Simulation summary

Formula  System  Functional  Remark  Result
Ru(EtCp)(dmpd) adsorbed on Ru(10-11)  dmpd: 2,4-dimethylpentadienyl  detailed balance with unit sticking on rev-vdW-DF2  this method missed its lab check on binding energies  log10 of the desorption rate constant in s⁻¹ (200 °C) -1.7; log10 of the desorption rate constant in s⁻¹ (300 °C) 1.8; log10 of the desorption rate constant in s⁻¹ (400 °C) 4.1
CH3COOH adsorbed on clean GaAs(110)  associative (non-dissociative) adsorption at 0.74 nm⁻²  RPBE-D3//r2SCAN+rVV10  the same calculation in r2SCAN+rVV10 missed its lab check  adsorption energy (negative if bound) -0.71 eV